First-principles data

- vanadium monoxide (VO) (Pm-3m), on the lattice of NbO: DFT-LDA magnetization M 0.00 Bohr magnetons per atom
- intermetallic V3Co (Pm-3n), on the lattice of V3Rh: vdW-DF-C09 magnetization M 0.00 Bohr magnetons per atom
- intermetallic HfNi2Sn (Fm-3m), on the lattice of TiNi2Sn: r2SCAN+rVV10 magnetization M 0.00 Bohr magnetons per atom
- ZrCoSb (F-43m), on the lattice of TiCoSb: DFT-LDA magnetization M 0.00 Bohr magnetons per atom
- intermetallic MoAg2 (Immm): MS2 magnetization M 0.24 Bohr magnetons per atom
- intermetallic NiAgIr2 (P4/mmm), on the lattice of NiAgCu2: GGA-PBE magnetization M 0.00 Bohr magnetons per atom
- TiNiGe (F-43m), on the lattice of TiNiSn: GGA-PBEsol magnetization M 0.00 Bohr magnetons per atom
- nickel monoaluminide (NiAl) (P4/mmm), on the lattice of TiAl: PW91 magnetization M 0.00 Bohr magnetons per atom